DFT results

crystal & symmetry & case & theory & remark & result \\
\hline
Sr$_{2}$ZnIn$_{2}$ & C2/m & neutral In vacancy (next to 2 Zn), simulation box of 30 atoms & DFT (r2SCAN) & - & largest shift of a host atom 0.258 Å \\
Sr$_{4}$RhAg & C2/c & - & DFT (r2SCAN) & - & energy of formation -0.21 eV/atom \\
La2Zn3AlGe4 & C222 & Ni substituting for Ge (site 1 of 3), 1 in 12 & DFT (PBEsol) & - & density of states within about 0.4 eV of the Fermi level 0.392 states/eV per atom \\
Cr$_{5}$Ir & P4/mmm & neutral Cr vacancy (13-fold site), simulation box of 24 atoms & DFT (PBEsol) & - & mean outward shift of the defect site's first shell of neighbours -0.049 Å; largest shift of a host atom 0.160 Å \\
Sc$_{4}$NS & C2/m & - & DFT (r2SCAN) & - & lattice constant a 10.97 Å; lattice constant b 3.379 Å; lattice constant c 6.052 Å; density 3.394 g/cm³; mean distance to the nearest neighbour 2.285 Å; β of the conventional cell 99.76 ° \\
AcOBr & P4/nmm & (101) surface, film 11.1 angstroms in thickness & r2SCAN+D3(BJ)-ATM & - & surface energy 0.96 J/m2 \\
TaMnPt$_{2}$ & I4/mmm & - & DFT (PBEsol) & - & volume 14.7 Å³/atom \\
ordered Sn$_{0.6}$Ge$_{0.4}$ & Cm & Sb at the Ge position (next to 3 Ge and 1 Sn), substituted fraction x = 1/12 & DFT-LDA & doubtful: it includes the strain energy of another functional's geometry & substitution energy 0.28 eV \\
SrAu2Sn2 & P21/m & - & PET-OMat-S (machine-learned potential) & without LO-TO splitting & top optical phonon 153 cm-1 \\
Ir$_{6}$Zn$_{3}$Al$_{2}$Ga & Cmmm & - & DFT-LDA & - & density of states within about 0.4 eV of the Fermi level 0.300 states/eV per atom \\
ScPd & Cmcm & (010) surface, film 9.8 angstroms in thickness & PET-OMat-S (machine-learned potential) & - & surface energy 1.00 J/m2 \\
Ag4Cu & Cmcm & (100) surface, 4.0 Å film & HSEsol & doubtful: it includes the strain energy of another functional's geometry & surface energy 1.15 J/m2 \\
chalcopyrite CuGaTe$_{2}$ & I$\bar{4}$2d & (110) surface, film 6.4 angstroms in thickness & hybrid DFT (HSE06) & - & electron affinity 4.56 eV \\
Heusler GdPd$_{2}$In & - & (110) surface, film 7.1 angstroms in thickness & hybrid DFT (HSE06) & - & calculated band gap 0.00 eV \\
KTlCdSnTe$_{4}$ & I222 & (010) surface, film 12.6 angstroms in thickness & optB88-vdW & doubtful: it includes the strain energy of another functional's geometry & surface energy 0.31 J/m2 \\
Ga$_{4}$Al$_{2}$BP$_{7}$ & R3m & - & hybrid DFT (HSE06) & - & calculated widest gap near the Fermi level 1.470 eV; calculated gap between filled and empty levels 1.470 eV \\